{"compound": "LiNbFeSn", "space_group": "F-43m", "method": "r2SCAN", "formation enthalpy [eV per atom]": -0.1}
{"compound": "TiW", "space_group": "Pmma", "method": "r2SCAN", "formation enthalpy [eV per atom]": 0.0}
{"compound": "Ca3Ni4Ga2", "space_group": "C2/m", "method": "r2SCAN", "formation enthalpy [eV per atom]": -0.4}
{"compound": "Ag4In3", "space_group": "I4/mmm", "method": "r2SCAN", "formation enthalpy [eV per atom]": 0.0}